monoclinic In4Al3As2Sb5 in #8, point defect Cd_Al (next to 4 Sb), 1 out of 9; HSE; substitution energy: 0.90 eV
rhombohedral KTlO2 in #166, (11-20) facet, slab thickness = 8.6 Å; GGA-PBEsol; E_vac − E_CBM: 3.44 eV
Sc6GeSe2S3 in C2/m, (010) surface, 11.2 Å film; DFT-LDA; work function φ: 3.43 eV
cubic Fe3AuN in #221; GGA-PBEsol; net magnetic moment μ: 1.43 μB per atom
Sn5Ge7 in P3, As substituting for Ge (next to 4 Sn), 1 in 21; SevenNet-l3i5 (machine-learned potential); substitution energy: 0.11 eV
orthorhombic Au4CuGa2 in #55, point defect v_Au^{×} (13-fold site), 28-atom supercell; HISS; DOS within ~0.4 eV of E_F: 0.255 states/eV per atom
monoclinic Ag2HgGeO2Te2 in #5; DFT-LDA (remark: doubtful: it includes the strain energy of another functional's geometry); E_form: -0.46 eV atom⁻¹
monoclinic YNbO4, point defect Co_Nb, 1 out of 4; GGA-PBEsol; substitution energy: 8.95 eV
tetragonal Pd5InGe in #123, point defect Au_Pd (12-fold site), 1 out of 20; HSE; substitution energy: 0.25 eV
MnFe2B in I-4, (110) surface, 11.8 Å film; GGA-PBEsol (remark: doubtful); net magnetic moment μ: 0.63 μB per atom
tetragonal AgCuHgSiSe4 in #82, point defect Ga_Hg, 1 out of 4; vdW-DF2 (remark: doubtful: it includes the strain energy of another functional's geometry); substitution energy: -0.76 eV
Rh3Cu in I4/mmm, (100) surface, 3.7 Å film; HSE03; work function φ: 4.97 eV